We ran r2SCAN-D4//ωB97X-D3(BJ) on the gas-phase dissociative electron attachment e⁻ + PGMEA → CH3OCH2CHCH3⁻ (as loosely held pieces) + OAc (parent molecule: 1-methoxy-2-propyl acetate) (remark: not checked against measurements) and found that its reaction threshold energy from thermochemistry at 0 K is 2.31 eV.

We ran DFT (r2SCAN) on the bcc Mo(110) / Pnma Ru2Si(010) junction (stack order bottom → top, 11:2 coincidence-lattice match, strained by at most 0.4%, twist angle 6° between consecutive crystals' close-packed rows) (remark: an idealized interface) and found that its net Bader charge of the lower Mo normalized to interface area is 3.0 e/nm² and its net Bader charge per unit area of the upper Ru2Si is -3.0 e/nm².

When gaseous InMe(OH)2 (name: dihydroxo(methyl)indium) is calculated with B2GP-PLYP-D3(BJ)//ωB97X-D3(BJ) (remark: not checked against measurements), the vertical IP is 10.66 eV, the adiabatic ionisation potential (AIP) is 9.58 eV, the adiabatic EA is 0.75 eV and the anion vertical electron detachment energy (VEDE) is 1.67 eV.

When CH3C(CH3)N on N/Ti-terminated TiN(100) is calculated with rev-vdW-DF2, the net atoms-in-molecules (AIM) charge of the adsorbate is -0.52 e, the ΔWF on adsorption, 1.07 nm² per adsorbate is -0.21 eV and the highest harmonic wavenumber of the adsorbate is 3040 1/cm.

When an F atom (bonded to C; one of 6 alike) of intact adsorbed hexafluorobutadiene on clean Ir(111) (θ = 0.98 nm⁻²) is calculated with RPBE ΔSCF on r2SCAN+rVV10 geometries (remark: its lab check passed, but had no case like this), the F 1s core-electron binding energy (CEBE) from E_F on a scale anchored to one measured line is 685.23 eV.

We ran HSE06 on r2SCAN geometries on an In atom (neighbours O at 2.14, 2.16, 2.18, 2.19, 2.27 and 2.28 Å; nearest metal Zn at 3.24 Å; 4.91 Å from the defect) at an O vacancy (charge +1; the missing O was bonded to 3 In; nearest metals In at 2.1 Å, In at 2.3 Å, In at 3.0 Å, Zn at 3.4 Å and Zn at 3.4 Å) in a-InGaZnO (In:Ga:Zn = 3:1:2) (remark: a learned potential made the glass; it may ionize in a larger cell; this form is never the stable one in HSE06) and found that its site-projected s spin magnetisation (PAW sphere) is 0.004 electrons, its p-electron spin moment of the atom within its PAW sphere is 0.001 electrons and its local d spin magnetization in the PAW sphere is 0.001 electrons.

We ran DFT (r2SCAN) on substitutional Sn on the Ga site at the (111) intrinsic stacking fault in GaN [#216] (charge state +1) and found that its Bader charge of Sn at the site nearest the fault plane is 2.05 e, its shortest interatomic distance from Sn at the site adjacent to the fault plane (closest site) is 2.045 Å, its Bader charge on Sn in the bulk-like region far from the fault is 2.03 e and its Sn nearest-neighbour distance far from the fault plane is 2.046 Å.

We ran RPBE on the C–vacancy complex in Ni [#225] (FM spin configuration) (remark: not checked against measurements) and found that its log10 of the vacancy concentration per host atom required to trap 50% of the C at 100 °C is -2.6, its log10 of the vacancy concentration per host atom required to trap 50% of the C at 400 °C is -1.8 and its log10 of the vacancy concentration per host atom required to trap 50% of the C at 800 °C is -1.5.

When the removal of one surface atom as MoO3(g) on single-layer MoS2 after substitution of 5.7 S/nm² by O (surface unit cell of 1.40 nm²) is calculated with RPBE//r2SCAN+rVV10 (remark: not checked against measurements; an upper bound; its electronic state is in doubt), the energy cost of removal at the easiest site found, with any ligands abstracted from the surface is 9.70 eV.

We ran DFT (r2SCAN) on an O atom (bonded to 3 In and 1 Zn; 3.05 Å from the defect) at an O vacancy (charge 0; the missing O was bonded to 3 In; nearest metals In at 1.6 Å, In at 2.0 Å, In at 2.3 Å, In at 3.6 Å and In at 3.6 Å) in amorphous In-Zn oxide (In:Zn = 2:1) (remark: such values missed their lab check; a learned potential made the glass; it may ionize in a larger cell) and found that its oxygen-17 quadrupolar coupling C_Q is -2.88 MHz and its quadrupolar asymmetry parameter η_Q is 0.49.

We ran ωB97M-V//ωB97X-D3(BJ) on gaseous Se(iPr)Cl (name: chloro(isopropyl)selenium) and found that its Se 4p character of the orbital vacated on vertical ionization is 81 %, its Cl 3p character of the orbital vacated on vertical ionization is 15 % and its root-mean-square orbital radius r_rms of the electron removed by vertical ionization is 1.7 Å.

When a K_B center in h-BN is calculated with r2SCAN+rVV10 with HSE06 band edges + a polaron self-interaction correction (remark: the host's gap may be too narrow), the (−/2−) double acceptor level above the valence band is 3.67 eV and the (−/2−) double acceptor level below the conduction band is 1.84 eV.

We ran LAK on r2SCAN geometries on an In atom (neighbours O at 2.00, 2.10, 2.12 and 2.21 Å; H at 1.96 Å; nearest metal In at 3.05 Å; 1.96 Å from the defect) at an O vacancy holding one H (charge +1; as H on metal; the missing O was bonded to 4 In; nearest metals In at 2.2 Å, In at 2.2 Å, In at 2.3 Å, In at 2.3 Å and In at 3.4 Å) in a-InGaZnO (In:Ga:Zn = 10:1:1) (remark: such values missed their lab check, which had only other elements; a learned potential made the glass) and found that its ¹¹⁵In NQCC (C_Q) is 213 MHz and its quadrupolar asymmetry parameter η_Q is 0.69.

We ran PBE0-D3(BJ)//ωB97X-D3(BJ) on gas-phase negative ion formation via e⁻ + NiO(OH) → Ni(OH)⁻ + O (remark: not checked against measurements; a ground state's spin is unsure) and found that its reaction threshold energy from thermochemistry at 0 K is 2.76 eV.

We ran ωB97M-V//ωB97X-D3(BJ) on the InF2 + CH3F abstraction channel of the gas-phase InF3 + CH3 reaction and found that its quantum tunnelling correction factor at 100 °C from the Eckart model for the highest transition state is 1.5, its quantum tunnelling correction factor at 200 °C from the Eckart model for the highest transition state is 1.3, its quantum tunnelling correction factor at 300 °C from the Eckart model for the highest transition state is 1.2 and its quantum tunnelling correction factor at 400 °C from the Eckart model for the highest transition state is 1.1.

When the gas-phase reaction SiMe3(NEt2) + HF → SiMe2F(NEt2) + CH4 is calculated with r2SCAN-D4//PBE0-D3(BJ) (remark: not checked against measurements; the barrier from the reactants' complex may be much higher), the ΔH^‡ at 298 K for one step, referenced to isolated reactants is 112.1 kJ mol⁻¹.